Within PBEsol, the band of the bend of OH bonded to Al and In (the lower in wavenumber of 2 such; one mode per cell) at the reacting site after the step O-AlCl2* + H2O → O-AlCl(OH)* + HCl (earlier: AlCl3 monomer binds at O-H and loses Cl as HCl) on a-InGaZnO₄ (6.9 OH/nm²) (1.2 nm² cell) (remark: such values missed their lab check in r2SCAN+rVV10; one small patch, and a learned potential made the glass; the product may have lower forms) is found to have a harmonic wavenumber of 925 cm-1.